Q: What does r²SCAN give for AcCmZr2O7 (Imma)?
A: The me* along a is 0.61 m_e, the electron effective mass along the c axis is 0.66 m_e and the effective electron mass in the b direction is 0.71 m_e.

Q: What does r²SCAN+U give for Zn2Mn(PO4)2 (P21/c)?
A: The E_f is -2.30 eV/atom.

Task: estimate the r²SCAN+rVV10 shifted to the HSE06 gap result for CdPb2O2At2 (C2/m, no. 12).
Answer: calculated onset energy in excess of the band gap Eg 0.33 eV, photon energy hν at the 10 per micron onset of direct absorption 3.36 eV, direct contribution to the absorption coefficient at 589 nm 0.00 per μm and ideal solar conversion efficiency of a 0.5 micron thick PV cell without phonon-assisted absorption 5.6 %

Task: estimate the r²SCAN result for CuAuGa4 (P4/mmm).
Answer: DOS at EF 0.29 per eV per atom